With rVV10, we obtain for Sn₆SiS₆O₂ (#44) (remark: doubtful: the cell and its end members may not have kept one structure) a mixing energy relative to Sn₆SiO₈ and Sn₆SiS₈ in the F4̄3m structure of -21.60 meV per atom.